hexagonal Bi1 P1 Sc2 [#194] (+0.5% biaxial strain in the (11-20) plane) was studied in DFT (r2SCAN), where its V/N equals 22.7 Å³ per atom.
Measurements on SiC (3C, F-43m) find a smallest direct gap of 6.0 eV (298 K). Within PBE0-1/3, 10H-SiC [#156] is found to have a calculated direct band gap of 5.512 eV.
Y2In2Se5S [Cm] was studied in r²SCAN+D3(BJ), where its V/N equals 28.1 Å³ per atom.
monoclinic C2 N1 O3 Y6 [#12] (at 4 GPa) was studied in DFT-PBEsol, where its V/N equals 14.2 Å³ per atom.